Calculated properties

According to PBEsol ΔSCF on r2SCAN+rVV10 geometries, a C atom (in a molecule with no bond to the surface; bonded to 3 H and C; one of 3 alike) of intact adsorbed NEt3 on amorphous SiO₂ surface at a coverage of 4.1 OH per nm² (coverage 0.69 per nm²) (remark: its lab check passed, but had no case like this; one small patch, and a learned potential made the glass; the surface is metastable, as it has a lower form; at best metastable, as a reacted form is lower) has a C 1s core-level binding energy (CLBE, from the surface's pre-adsorption vacuum level, aligned to one measured peak) of 290.34 eV.